r2SCAN meta-GGA predicts that P0.7La0.3O2.2 on a 4H-SiC substrate (remark: a learned potential made the glass) has a dielectric layer mass density of 3.202 g/cm3 and an electronic dielectric constant of the gate insulator of 2.494.
r2SCAN meta-GGA gives Hf0.6Zn0.4O0.97N0.42 on a Si substrate (remark: a learned potential made the glass; this method failed its lab check) a dielectric layer mass density of 8.215 g/cm3 and an electronic dielectric constant of the gate insulator of 4.793.
r2SCAN meta-GGA predicts that LaPO4 on a Ge substrate (remark: a learned potential made the glass; this method failed its lab check) has a dielectric layer mass density of 4.287 g/cm3 and an electronic dielectric constant of the gate insulator of 3.006.